First-principles data

formula; space group; system; method; remark; result; measured
LiTlBa2Mg4W2O8(PO4)4; C2/m; (100) surface; band alignment in G0W0 (on r2SCAN's bands); -; "G0W0 ionization potential 8.20 eV; EA (G0W0, most stable surface) 2.89 eV"; -
ordered Cs₀.₅Na₀.₅Se(101̄0); P6₃/mmc; -; band alignment in G0W0 (on r2SCAN's bands); -; "G0W0 ionization potential 4.80 eV; EA (G0W0, most stable surface) 2.14 eV"; -
AlNaTe₂(110); I4/mcm; -; band alignment in G0W0 (on r2SCAN's bands); about 1.7 eV more on a face of like energy; "G0W0 ionization potential 4.97 eV; EA (G0W0, most stable surface) 2.33 eV"; -
Nb₃O₂₂S₄V(001); P1; -; band alignment in G0W0 (on r2SCAN's bands); -; "G0W0 ionization potential 10.93 eV; electron affinity from one-shot GW 7.28 eV"; -
ordered Cd₀.₁₂₅Zn₀.₈₇₅P₂(001); C2; -; band alignment in G0W0 (on r2SCAN's bands); from the mean of two faces 0.3 eV apart; "G0W0 ionization potential 5.46 eV; EA (G0W0, most stable surface) 3.37 eV"; -
rutile GeO2; P42/mnm; (100) surface; band alignment in G0W0 (on r2SCAN's bands); -; "G0W0 ionization potential 10.12 eV; electron affinity from one-shot GW 5.63 eV"; -
Mg2SnSiP4; I-4; (110) surface; band alignment in G0W0 (on r2SCAN's bands); -; "G0W0 ionization potential 6.41 eV; EA (G0W0, most stable surface) 3.86 eV"; -
moissanite-6H (carborundum); -; (112̄0)-oriented surface; band alignment in G0W0 (on r2SCAN's bands); -; "G0W0 ionization potential 7.04 eV; EA (G0W0, most stable surface) 3.78 eV"; "SiC (6H, P63mc): electron affinity 3.45 eV; SiC (phase not stated): ionisation energy 6.46 eV (p-type; sum of electron affinity and band gap)"
NaPrTe₂(0001); R3̄m; -; band alignment in G0W0 (on r2SCAN's bands); "about 1.4 eV more on a face of like energy; 4f levels left out"; "G0W0 ionization potential 4.43 eV; EA (G0W0, most stable surface) 2.08 eV"; -
BaFNSr(112̄0); R3m; -; band alignment in G0W0 (on r2SCAN's bands); a learned potential puts a cut that couldn't be used 0.28 J/m² lower; "G0W0 ionization potential 3.12 eV; EA (G0W0, most stable surface) 0.33 eV"; -
SbO(AsO4); P212121; (010) surface; band alignment in G0W0 (on r2SCAN's bands); -; "G0W0 ionization potential 11.34 eV; electron affinity from one-shot GW 6.30 eV"; -
BiMgO₆Ta(110); P4₂nm; -; band alignment in G0W0 (on r2SCAN's bands); -; "G0W0 ionization potential 8.88 eV; EA (G0W0, most stable surface) 5.99 eV"; -
Ba2SrTi2O7; I4/mmm; (001) surface; G0W0@r2SCAN, with the vacuum from r2SCAN; -; "G0W0 ionization potential 4.15 eV; electron affinity from one-shot GW 0.41 eV"; -
Cl₄HIn₅O₆(001); P2₁/m; -; band alignment in G0W0 (on r2SCAN's bands); -; "G0W0 ionization potential 9.47 eV; EA (G0W0, most stable surface) 6.85 eV"; -
O₄SbSc(111̄); P2/c; -; band alignment in G0W0 (on r2SCAN's bands); -; "G0W0 ionization potential 9.14 eV; EA (G0W0, most stable surface) 3.81 eV"; -
ordered Ga₁.₅Al₀.₅O₃(010); Pna2₁; -; band alignment in G0W0 (on r2SCAN's bands); -; "G0W0 ionization potential 9.65 eV; EA (G0W0, most stable surface) 3.94 eV"; -
zinc orthosilicate-II(110); -; -; band alignment in G0W0 (on r2SCAN's bands); about 1.3 eV less on a face of like energy; "G0W0 ionization potential 9.85 eV; electron affinity from one-shot GW 4.12 eV"; -
AlO₁₄P₄V(11̄0); P1̄; -; band alignment in G0W0 (on r2SCAN's bands); -; "G0W0 ionization potential 11.13 eV; EA (G0W0, most stable surface) 7.53 eV"; -
BiK₂NaO₄(101̄); P2/c; against: water; band alignment in G0W0 (on r2SCAN's bands); -; "G0W0 ionization potential 5.93 eV; electron affinity from one-shot GW 2.66 eV; conduction-band margin for H₂ generation at pH 7 from one-shot GW 1.37 eV; G0W0 driving force for oxygen evolution at pH 7 0.67 eV; limiting driving force for water splitting at pH 7 on the most stable surface (G0W0) 0.67 eV"; -
CdHgInO₁₄Ta₃Tl₂(111̄); C2/c; -; band alignment in G0W0 (on r2SCAN's bands); from the mean of two faces 0.4 eV apart; G0W0 ionization potential 8.58 eV; -
B₄Ga₃O₁₂Tl(011̄2); R3̄c; -; band alignment in G0W0 (on r2SCAN's bands); from the mean of two faces 0.3 eV apart; "G0W0 ionization potential 9.56 eV; EA (G0W0, most stable surface) 4.15 eV"; -
AlGaMgO₄(110); Imma; against: water; G0W0@r2SCAN, with the vacuum from r2SCAN; -; "G0W0 ionization potential 8.39 eV; electron affinity from one-shot GW 1.82 eV"; -
Tl3BaCdTa3O14; R-3m; (11-20) surface; G0W0@r2SCAN, with the vacuum from r2SCAN; a learned potential puts a cut that couldn't be used 0.09 J/m² lower; "G0W0 ionization potential 7.51 eV; electron affinity from one-shot GW 5.39 eV"; -
Br₂F₂Pt(100); P2₁/c; -; band alignment in G0W0 (on r2SCAN's bands); -; "G0W0 ionization potential 9.28 eV; EA (G0W0, most stable surface) 6.41 eV"; -